DFT results

CdMnS2 [No. 160], (11-20)-oriented surface, 4.1 Å film; PBE (remark: not the ground state); CBM depth below vacuum 4.2 eV
Sn2SiGe3 [P3m1], In substituting for Sn (next to 3 Ge and 1 Si), 1 in 8; r2SCAN; average DOS within approximately ±0.4 eV of the Fermi level 0.136 states/eV per atom